DFT results

ωB97X-D3(BJ) run on intermediate of the gas-phase ligand exchange InCp + AlH3 → InH + AlH2Cp, on the singlet surface, new bonds made with the old ones still present finished: entropy at 298 K and 1 bar relative to the separated reactants = -134.5 J/(mol K), In-Al distance (additional bond between the two reactants) = 2.86 Å, In-Al Mayer bond order (additional bond between the two reactants) = 0.28, In-H distance (additional bond between the two reactants) = 2.25 Å, In-H Mayer bond order (additional bond between the two reactants) = 0.24, total Hirshfeld charge on the first reactant's atoms = 0.16 e
optB88-vdW//PBE0-D3(BJ) run on gas-phase reaction BH2F → BHF + H (remark: not checked against measurements) finished: reaction enthalpy at 298 K = 427.6 kJ/mol
PBE0-D3(BJ) run on gas-phase reaction LaCl3(PH3) → LaCl3 + PH3 finished: La-P distance to the leaving ligand in the reactant = 3.083 Å, total Wiberg-Mayer bond order to the leaving ligand = 0.46, relaxed force constant of the bond that breaks = 40 N/m, Bader charge on the leaving ligand in the reactant = 0.10 e, electronic dissociation energy to unrelaxed fragments = 78 kJ/mol
optB86b-vdW run on a parallel bilayer of InSe sliding from AbbA BccB to AbbA CaaC stacking, under a vertical pressure of 2 GPa, sites lettered from the bottom, anions in capitals (remark: not checked against measurements; sensitive to the choice of valence shells) finished: sliding barrier = 43.76 meV per unit cell, sliding barrier per area = 3.123 meV/Å², peak interlayer shear stress = 675 MPa
r2SCAN with semicore states run on amorphous InGaZnO4 of low density (5.53 g/cm³), O atom (bonded to 1 In, 1 Ga and 1 Zn at 1.82 to 2.16 Å), defect-free, quenched sample 7 (remark: such values missed their lab check; a learned potential made the glass) finished: quadrupole coupling C_Q of ¹⁷O = 5.38 MHz
transition-state theory on CCSD(T)//PBE0-D3(BJ) run on the gas-phase reaction TiCl4 + H2 → TiHCl3 + HCl (remark: not checked against measurements) finished: log10 of the rate per molecule in s⁻¹ under 100 Pa of the co-reactant (200 °C) = -14.2, log10 of the rate per molecule in s⁻¹ under 100 Pa of the co-reactant (300 °C) = -10.8, log10 of the rate per molecule in s⁻¹ under 100 Pa of the co-reactant (400 °C) = -8.5
HSE06 + Boltzmann transport with a constant mean free path run on monoclinic YCI (C2/m), crystal structure from r2SCAN, cell edges b, a, c in order of increasing length (remark: the same calculation in r2SCAN missed its lab check; without dispersion, so weakly bound layers or chains may lie too far apart; so anisotropic that a polycrystal's value can lie far from the mean; numerically unsure, as it hardly conducts in one direction) finished: apparent carrier density from the size of the mean Hall coefficient at 295 K = 0.172 ×10²² cm⁻³
LAK on r2SCAN geometries run on amorphous indium gallium zinc oxide with an atomic ratio of In:Ga:Zn = 1:3:6, O atom (bonded to 2 Ga and 1 Zn; 3.09 Å from the defect) at an O vacancy holding two H (charge 0; as two H on metals; the missing O was bonded to 1 Ga and 3 Zn; nearest metals Zn at 2.0 Å, Zn at 2.1 Å, Ga at 2.6 Å, Zn at 2.8 Å and Zn at 3.3 Å) (remark: such values missed their lab check; a learned potential made the glass) finished: quadrupole coupling C_Q of ¹⁷O = 4.49 MHz
r2SCAN+rVV10 run on free-standing (101) slab of polar orthorhombic (Pca21) ZrO₂ with 5 cation layers, bulk polarization along c, pristine surfaces, named by the polarization of the unrelaxed slab (remark: not checked against measurements; the film left that phase as it relaxed, and what it became depends on the search) finished: spacing between cation layers 1 and 2 (counted from the polarization's positive face) = 1.497 Å, spacing between cation layers 2 and 3 (counted from the polarization's positive face) = 2.053 Å, spacing between cation layers 3 and 4 (counted from the polarization's positive face) = 2.048 Å, spacing between cation layers 4 and 5 (counted from the polarization's positive face) = 1.500 Å
r2SCAN+rVV10 run on clean Si(001)-2×1, reaction AsH3(g) → AsH2* + H* (dissociative adsorption) at the two atoms of one dimer (bare Si and bare Si), 2.36 nm² cell (remark: this method missed its lab check on barriers) finished: activation barrier (from the adsorbed state) = 0.58 eV, transition-state energy (relative to the separated reactants) = -0.43 eV, reverse barrier = 2.10 eV
DFT (r2SCAN) run on polar orthorhombic (Pca21) Hf0.5Zr0.5O2 with Ca on 3.12% of the cation sites and compensating vacancies on 1.56% of the O sites, (001) film at 0% biaxial strain, one quasi-random Zr16Hf15CaO63 cell (remark: not checked against measurements) finished: lattice constant a = 5.269 Å, lattice constant b = 5.056 Å, lattice constant c = 5.098 Å
rev-vdW-DF2 run on cubic Cu (Fm3̄m) finished: cohesive energy = 3.60 eV/atom; vs experiment: cohesive energy 3.51 eV per atom (0 K)
DFT (PBEsol) run on clean (0001) surface of the β polymorph of Si₃N₄, band of the antisymmetric deformation of CH3 bonded to N (mixed with the scissor of CH2 bonded to C and N; antisymmetric deformation of CH3 bonded to C; the higher in wavenumber of 2 such; 7 modes per cell) at the reacting site after the step Hf(NEtMe)4 → Hf(NEtMe)3* + NEtMe*, in-plane cell area of 1.5 nm² (remark: not checked against measurements; the product may have lower forms; rough, from few k-points) finished: infrared intensity (per cell, summed over both in-plane directions) = 69 km/mol
LAK on r2SCAN geometries run on amorphous indium gallium zinc oxide with an atomic ratio of In:Ga:Zn = 1:1:4, O atom (bonded to 2 In and 2 Zn; 3.17 Å from the defect) at interstitial H (charge -1; as a hydroxyl; nearest metals Ga at 2.5 Å, In at 2.5 Å, In at 2.6 Å, In at 2.7 Å and Zn at 2.8 Å) (remark: such values missed their lab check; a learned potential made the glass; it may ionize in a larger cell; metals trap two of the electrons, and in HSE06 such forms are almost never as stable as charge +1; includes a lasting rearrangement of the glass) finished: quadrupole coupling C_Q of ¹⁷O = 2.67 MHz
RPBE on r2SCAN geometries run on cubic W (Im3̄m), substitutional Ni on the W site at the maximum of the generalized stacking fault energy (GSFE) curve for 1/2[111̄] slip on the (112) plane (remark: not checked against measurements) finished: segregation energy (on the site nearest the fault plane, negative if bound) = -1.060 eV
hybrid DFT (HSE06) run on wurtzite Al₀.₆₇Sc₀.₃₃N doped with Be on 6.25% of cation sites and charge-compensated by vacancies on 2.08% of the N sites, fully relaxed, single Al₂₉Sc₁₆Be₃N₄₇ SQS (remark: the same calculation in r2SCAN+rVV10 missed its lab check) finished: electromechanical coupling kt² = 21.7 %